DFT results

## tetragonal ordered Sn₀.₅Si₀.₂₅Ge₀.₂₅C (P4̄m2), In_Sn, 1/8 substitution
r²SCAN results
remark: doubtful
net spin magnetic moment per cell: 0.259 μ_B
maximum spin magnetic moment on a single atom: 0.047 μ_B

## In2AlP2Sb (P3m1), neutral In vacancy (site 1 of 4), 36-atom cell
GGA-PBE results
remark: doubtful: the moment doesn't fit the electron count, so bands are partly filled on this k-mesh
net spin magnetic moment per cell: 0.520 μ_B
maximum spin magnetic moment on a single atom: 0.253 μ_B

## Mg8S3Se5 (R3m), As substituting for S (site 3 of 3), 11.1% As
LDA results
net spin magnetic moment per cell: 1 μ_B
maximum spin magnetic moment on a single atom: 0.566 μ_B

## orthorhombic Ba₂ZnN₂ (Immm), C_N, -1% equibiaxial strain parallel to (100), C doping level 10%
PBE+D3 results
net spin magnetic moment per cell: 1 μ_B
maximum spin magnetic moment on a single atom: 0.494 μ_B

## MgCdTe2 (P-4m2), Bi substituting for Mg, 1 in 8
GGA-PBE results
remark: doubtful
net spin magnetic moment per cell: 0.923 μ_B

## MgSiO3 (C2/m), Ag substituting for Mg, 1 in 6
GGA-PBEsol results
net spin magnetic moment per cell: 1 μ_B
maximum spin magnetic moment on a single atom: 0.400 μ_B

## tetragonal ordered W₀.₅Mo₀.₅O₃ (P4cc), Nb_W, 1/4 substitution
GGA-PBE results
remark: doubtful
net spin magnetic moment per cell: 0.392 μ_B
maximum spin magnetic moment on a single atom: 0.065 μ_B

## trigonal ZrSn₂SSe₅ (P3m1), In_Sn (site 2 of 2), 1/8 substitution
r2SCAN+rVV10 results
remark: doubtful
net spin magnetic moment per cell: 0.311 μ_B
maximum spin magnetic moment on a single atom: 0.035 μ_B

## rhombohedral ordered LiTa₀.₅Nb₀.₅O₃ (R3), W_Nb, 1/4 substitution
GGA-PBEsol results
net spin magnetic moment per cell: 0.998 μ_B

## ilmenite-type manganese metastannate, neutral Mnᵢ, periodic cell with 40 atoms
GGA-PBE results
net spin magnetic moment per cell: 4.927 μ_B
maximum spin magnetic moment on a single atom: 4.405 μ_B

## SiGe2N4 (P21/m), Sb substituting for Si, 1 in 4
GGA-PBEsol results
remark: doubtful
net spin magnetic moment per cell: 0.495 μ_B
maximum spin magnetic moment on a single atom: 0.091 μ_B

## orthorhombic SiO₂ (silica) (Pna2₁), Sb_Si, 12.5% Sb doping
LDA results
net spin magnetic moment per cell: 1 μ_B
maximum spin magnetic moment on a single atom: 0.465 μ_B